First-principles data

| Compound | Case | Theory | Shortest Hf–O bond length [Å] | Longest Hf–O bond length [Å] | Distance from surface Hf to the bonded N atom of the adsorbate [Å] |
|---|---|---|---|---|---|
| hydroxylated monoclinic HfO2(-111), with 2.3 terminal OH and 2.3 bridging OH per nm² | surface Hf atom (bonded to 6 O, and to N of the adsorbate; 1.9 Å below the adsorbate-free surface's top heavy atom) beside intact adsorbed aniline, coverage 0.76 per nm² | r2SCAN+rVV10 | 2.03 | 2.28 | 2.41 |